With PBEsol, we obtain for a (100)-oriented surface of HfWO4 in P4/nmm (3.5 Å film) (remark: doubtful: the cells may differ in a second way, such as a distortion that only some of them made, so their differences needn't come from the stated change) a surface energy of 1.0 J m⁻².
With SG4, we obtain for Cs7NaTe8 in Cm a mean atomic volume of 42 Å^3/atom.
With PBEsol, we obtain for InFe2Co9N3 in P-3m1 a formation energy per atom of -0.1 eV/atom.
Calculations on neutral V_Ti (5-fold site) in Zr5Ti5Ge6 in Amm2 (32-atom cell, from the pure elements) with r2SCAN yield a defect formation enthalpy ΔHf of 2.9 eV.